DFT results

| compound | symmetry | case | functional | result | expt. |
|---|---|---|---|---|---|
| Ba3Co2Si2F4 | I4/mmm | no spin | r²SCAN | ρ_calc 5.19 g/cm3; cohesive energy per atom 4.98 eV atom⁻¹; DOS at the Fermi level 0.519 per eV per atom | - |
| orthorhombic titanium cobalt boride (Ti3CoB2) | Amm2, orthorhombic | - | r²SCAN | ρ_calc 5.35 g/cm3; decomposition energy (negative if stable) 38 meV atom⁻¹; cohesive energy per atom 5.89 eV atom⁻¹; DOS at the Fermi level 0.48 per eV per atom | - |
| rhombohedral Au3BrS | R3m, rhombohedral | - | vdW-DF3-opt2 | ρ_calc 9.23 g/cm3; decomposition energy (negative if stable) 123 meV atom⁻¹ | - |
| orthorhombic Li11Mn5O18Sb | Fdd2, orthorhombic | - | r2SCAN+U | ρ_calc 4.14 g/cm3; decomposition energy (negative if stable) 23 meV atom⁻¹ | - |
| orthorhombic Lu4Ni intermetallic | Pbcm, orthorhombic | - | GGA-PBE | ρ_calc 9.94 g/cm3; decomposition energy (negative if stable) 29 meV atom⁻¹; cohesive energy per atom 4.47 eV atom⁻¹; DOS at the Fermi level 1.35 per eV per atom | - |
| tetragonal hafnium tantalum selenide (HfTaSe) | P4/mmm, tetragonal | - | r2SCAN+rVV10 | ρ_calc 12.13 g/cm3; cohesive energy per atom 6.76 eV atom⁻¹; DOS at the Fermi level 0.582 per eV per atom | - |
| cubic MgNi2Sn intermetallic | Fm-3m, cubic | - | r²SCAN | ρ_calc 7.58 g/cm3; decomposition energy (negative if stable) 14 meV atom⁻¹; cohesive energy per atom 3.80 eV atom⁻¹; DOS at the Fermi level 0.48 per eV per atom | - |
| trigonal magnesium chloride (MgCl2) | P-3m1, trigonal | - | GGA-PBE | ρ_calc 1.99 g/cm3; decomposition energy (negative if stable) -1907 meV atom⁻¹; cohesive energy per atom 3.36 eV atom⁻¹ | MgCl2 (R-3m): density = 2.33 g/cm³ (given as specific gravity), cohesive energy = 1032.4 kJ/mol, or 3.5666 eV per atom (298 K) |
| orthorhombic K2NiBi2 intermetallic | Cmcm, orthorhombic | - | GGA-PBE | ρ_calc 5.43 g/cm3; decomposition energy (negative if stable) 69 meV atom⁻¹; cohesive energy per atom 2.54 eV atom⁻¹; DOS at the Fermi level 0.314 per eV per atom | - |
| magnesioferrite (Fe2MgO4) | - | - | r2SCAN+U | ρ_calc 4.38 g/cm3 | density = 4.52 g/cm³ (spinel, given as specific gravity) |
| tetragonal copper gold iodide (CuAuI4) | P42/mcm, tetragonal | - | r2SCAN+rVV10 | ρ_calc 5.63 g/cm3; cohesive energy per atom 2.31 eV atom⁻¹ | - |
| TbMg6 | R-3m | - | GGA-PBE | ρ_calc 3.01 g/cm3; decomposition energy (negative if stable) 17 meV atom⁻¹; DOS at the Fermi level 0.47 per eV per atom | - |
| MgGa2Te4 | Pc | - | r2SCAN+rVV10 | ρ_calc 5.01 g/cm3; decomposition energy (negative if stable) 5 meV atom⁻¹; cohesive energy per atom 3.12 eV atom⁻¹ | - |
| triclinic rubidium chromium fluoride (Rb2Cr3F9) | P1, triclinic | - | r2SCAN+U | ρ_calc 3.99 g/cm3 | - |
| Bi2FeO2F4 | P21/c | - | r2SCAN+U | ρ_calc 7.87 g/cm3; decomposition energy (negative if stable) 9 meV atom⁻¹ | - |
| EuF2 | Fm-3m | - | r²SCAN | ρ_calc 6.44 g/cm3; cohesive energy per atom 5.40 eV atom⁻¹ | density = 6.495 g/cm³ (293 K) |
| tetragonal Ba2MnO2Sb2Zn2 | I4/mmm, tetragonal | - | r²SCAN | ρ_calc 6.31 g/cm3; cohesive energy per atom 3.77 eV atom⁻¹; DOS at the Fermi level 0.044 per eV per atom | - |
| monoclinic sodium calcium manganese oxide (NaCa3MnO5) | C2/m, monoclinic | - | r2SCAN+U | ρ_calc 3.64 g/cm3; decomposition energy (negative if stable) 73 meV atom⁻¹ | - |
| hollandite Ir4KO8 | C2/m, monoclinic | - | r²SCAN | ρ_calc 9.56 g/cm3; decomposition energy (negative if stable) 40 meV atom⁻¹; cohesive energy per atom 4.99 eV atom⁻¹; DOS at the Fermi level 0.28 per eV per atom | - |
| FeRhIr | I4mm | - | r²SCAN | ρ_calc 14.50 g/cm3; cohesive energy per atom 5.82 eV atom⁻¹; DOS at the Fermi level 0.956 per eV per atom | - |
| Ni2CoTeO6 | R3 | - | r²SCAN | ρ_calc 6.35 g/cm3; decomposition energy (negative if stable) 45 meV atom⁻¹; cohesive energy per atom 4.50 eV atom⁻¹ | - |
| tetragonal sodium actinium vanadium oxide (Na2Ac2V3O10) | I4mm, tetragonal | - | r2SCAN+U | ρ_calc 6.48 g/cm3; decomposition energy (negative if stable) 67 meV atom⁻¹; DOS at the Fermi level 0.13 per eV per atom | - |
| CsSi | C2/c | - | r2SCAN+rVV10 | ρ_calc 3.49 g/cm3; cohesive energy per atom 2.98 eV atom⁻¹ | - |
| tetragonal yttrium tantalum oxide (YTaO4) | I41/amd, tetragonal | - | r²SCAN | ρ_calc 6.32 g/cm3; decomposition energy (negative if stable) 143 meV atom⁻¹; cohesive energy per atom 7.33 eV atom⁻¹ | YTaO4 (phase not stated): density = 7.5 g/cm³ (Nb-activated phosphor) |
| CsNdO2 | P63/mmc | - | r2SCAN+rVV10 | ρ_calc 6.43 g/cm3; decomposition energy (negative if stable) -79 meV atom⁻¹ | CsNdO2 (β-RbScO2 type, P-6m2): density = 6.28 g/cm³ (powder) |
| Li3MgPd4Bi2 | R3m | - | r²SCAN | ρ_calc 8.58 g/cm3; decomposition energy (negative if stable) 93 meV atom⁻¹; cohesive energy per atom 3.18 eV atom⁻¹; DOS at the Fermi level 0.39 per eV per atom | - |
| orthorhombic LaPt4Cd intermetallic | Cmmm, orthorhombic | - | r²SCAN | ρ_calc 14.64 g/cm3; decomposition energy (negative if stable) 87 meV atom⁻¹; cohesive energy per atom 5.43 eV atom⁻¹; DOS at the Fermi level 0.45 per eV per atom | - |
| orthorhombic potassium sodium calcium chloride (KNaCaCl4) | Imma, orthorhombic | - | r2SCAN+rVV10 | ρ_calc 1.92 g/cm3; decomposition energy (negative if stable) 72 meV atom⁻¹; cohesive energy per atom 3.78 eV atom⁻¹ | - |
| tetragonal Ca2Cl2NiO2 | I4/mmm, tetragonal | - | r2SCAN+U+rVV10 | ρ_calc 3.63 g/cm3; decomposition energy (negative if stable) 51 meV atom⁻¹ | - |
| 2H-CuInO2 | P63/mmc | - | r²SCAN | ρ_calc 6.38 g/cm3 | - |
| Ca2NiN2 | I4/mmm | - | r²SCAN | ρ_calc 3.62 g/cm3; decomposition energy (negative if stable) -55 meV atom⁻¹; cohesive energy per atom 4.53 eV atom⁻¹ | - |
| NiMn2O4 | Imma | - | r2SCAN+U | ρ_calc 5.21 g/cm3; decomposition energy (negative if stable) 17 meV atom⁻¹ | - |